alpha-Cs2CdI4 (space group P21/m) / HSE / calculated min. direct gap: 3.851 eV
Al5P2As2Sb (space group C2), on the lattice of Ga5P2As2Sb / GGA-PBEsol / calculated min. direct gap: 1.432 eV
Mg3Ga2O6 (space group R3m) / HSE / calculated min. direct gap: 4.391 eV
Cd2Cu4HfS8Sn (space group Amm2) / HSE / calculated min. direct gap: 1.709 eV
AlGaIn3N5 (space group R3m), -0.75% axial strain in the [11-20] direction / r2SCAN+D4 / calculated min. direct gap: 0.431 eV
As4B3Bi2Ga3 (space group P3m1), +1.5% axial strain in the [11-20] direction / HSE / calculated min. direct gap: 0.289 eV
Pb4STe3 (space group R3m) / HSE / calculated min. direct gap: 0.863 eV
C2GeSi (space group P3m1), at a pressure of 4 GPa / MS0 / calculated min. direct gap: 3.771 eV
Mg3S4Se2Zn3 (space group P3m1) / HSE / calculated min. direct gap: 3.078 eV / directionally averaged hole effective mass (harmonic mean): 0.485 m_0
LaO3Y (space group P-6m2), under biaxial strain of -1.6% in the (0001) plane / RS-DDH / calculated min. direct gap: 4.416 eV
O4SiZr (space group Cmmm) / GGA-PBEsol / calculated min. direct gap: 1.381 eV
Pb3ZrTi2O9 (space group Pm) / B3LYP / calculated min. direct gap: 3.859 eV
CO2 (space group Pa-3), -1.5% axial strain in the [110] direction / DSH / calculated min. direct gap: 12.28 eV
AlB3Sb4 (space group Amm2) / GGA-PBEsol / calculated min. direct gap: 0.206 eV
Br3ClK2Pd (space group Amm2) / r²SCAN / calculated min. direct gap: 1.431 eV
C4H6N4O3S2 (space group P-1) / HSE06+D3(BJ) / calculated min. direct gap: 4.484 eV